Computed values

CaBiTi(PO4)3 in R3c, rhombohedral by r2SCAN → distance to the next valence band 0.54 eV